{"compound": "GaScN₂", "space_group": "R-3m", "method": "GGA-PBE", "shear modulus (Hill average) [GPa]": 90.66, "Young's modulus (Hill average) [GPa]": 236.4, "elastic constant C11 [GPa]": 395.5, "elastic constant C12 [GPa]": 126.2, "elastic constant C13 [GPa]": 89.47}
{"compound": "bcc nickel", "method": "GGA-PBEsol", "remark": "doubtful: the cell is unstable against strain in DFT", "elastic constant C11 [GPa]": 168.0, "elastic constant C12 [GPa]": 250.0, "elastic constant C44 [GPa]": 175.6}